According to HSE06 on r2SCAN+rVV10 geometries, antipolar orthorhombic (Pbca) HfO2 (clamped to the polar phase's (001) plane at -2% biaxial strain, in its own lowest orientation) (remark: not checked against measurements) has a ΔE_HOMO relative to the polar Pca2_1 film, aligned at the anions of -0.18 eV and a conduction-band offset relative to the polar Pca21 film (anion-aligned) of -0.29 eV.
According to ωB97M-V//ωB97X-D3(BJ), gas-phase CH₃CH₂I oxidative addition at the rhodium center of [Rh(acac)(CO)] affording [Rh(C₂H₅)(acac)I(CO)] (acac: acetylacetonate) has an Eckart tunneling correction factor for the highest transition state at 100 °C of 1, an Eckart tunneling correction factor for the highest transition state at 200 °C of 1, an Eckart tunneling correction factor for the highest transition state at 300 °C of 1 and an Eckart tunneling correction factor for the highest transition state at 400 °C of 1.
At the HSE06 on r2SCAN geometries level, a Ga atom (neighbours O at 1.82, 1.87 and 1.94 Å; nearest metal Zn at 2.88 Å; 1.89 Å from the defect) with the most spin in its sphere at an O vacancy (charge +1; the missing O was bonded to 1 In, 1 Ga and 1 Zn; nearest metals Ga at 1.9 Å, Zn at 2.3 Å, In at 2.6 Å, Zn at 3.0 Å and In at 3.5 Å) in amorphous 4:2:3 indium-gallium-zinc oxide (remark: not checked against measurements; a learned potential made the glass; it may ionize in a larger cell; this method's Ga and In couplings were 30 to 70% too small in two measured radicals; the isotropic part lacks core polarization; this form is never the stable one in HSE06) shows an isotropic average Tr(A)/3 of the ⁶⁹Ga hyperfine tensor of 2910 MHz, a ⁶⁹Ga principal hyperfine coupling (smallest in magnitude) of 2829 MHz, a ⁶⁹Ga hyperfine tensor eigenvalue of second-largest magnitude of 2830 MHz and a largest-magnitude principal value of the ⁶⁹Ga hyperfine tensor of 3071 MHz.
According to RPBE//r2SCAN+rVV10, HF adsorbed at 4.1 nm⁻² on hydroxylated bixbyite Y₂O₃(111) bearing 3.1 bridge-bonded OH per nm² (surface area of 1.94 nm² per cell) has an E_vac(modified) − E_vac(unmodified), each relative to the potential deep in the slab of -0.09 eV.
According to HSE06 on r2SCAN geometries, the hexagonal stacking inclusion, four layers thick, on (111) in cubic BP (F-43m) (for the pair of interfaces, repeat distance 50 Å) (remark: not checked against measurements; a shift away from the gap comes only from the repetition) has a computed narrowing of the energy gap E_g of 0.108 eV, a ΔE_v relative to the perfect crystal of 0.148 eV and a conduction band offset relative to the perfect crystal (positive upward) of 0.040 eV.
According to rev-vdW-DF2//r2SCAN+rVV10, the ligand transfer F* + Al(CH3)3 → CH3* + AlF(CH3)2, which hands CH3 to a top Al atom (originally bonded to 2 O and 2 F) on (0001) surface of fluorinated α-Al₂O₃, 10.2 F atoms/nm² (surface area of 1.37 nm² per cell) (remark: r2SCAN+rVV10 missed its lab check on barriers; a higher saddle may lie on the way; the saddle may be that of another motion; the starting site has a lower form) has a ΔE‡ relative to the adsorbed state of 0.11 eV, a ΔE_TS (relative to the separated reactants) of -1.13 eV, a reverse activation energy from the adsorbed products of 0.27 eV and an overall barrier including desorption (largest rise from any state to a later one) of 0.92 eV.
According to LDA, gallium-doped ZrO₂ in the polar Pca2_1 phase, Ga on 6.25% of cation sites with compensating V_O on 1.56% of O sites ((001) film, -1% epitaxial strain, one Zr₃₀Ga₂O₆₃ SQS supercell) (remark: not checked against measurements) has a direction-averaged clamped-strain static permittivity of 27.5, a static dielectric constant normal to the film at fixed strain of 35.2, an average high-frequency dielectric constant ε_∞ of 5.43, a low-frequency dielectric constant along [100], the long axis, at constant strain of 20.8, an ε_22(0), electronic plus ionic, at fixed strain of 26.5 and a polar-axis (c) static dielectric constant, strain-clamped of 35.2.
At the ωB97X-D3(BJ) level, the transition state of the gas-phase oxidative addition Ir(EtCp) + H2O → IrH(EtCp)(OH) (on the singlet potential energy surface) shows a breaking oxygen–hydrogen bond distance of 1.18 Å, a Mayer bond order (MBO) of the O–H bond being broken of 0.50, a r_Ir–O (forming bond) of 2.09 Å, a Mayer bond order (MBO) of the Ir–O bond being formed of 0.47, a r_Ir–H (forming bond) of 1.75 Å and a Mayer bond order (MBO) of the Ir–H bond being formed of 0.52.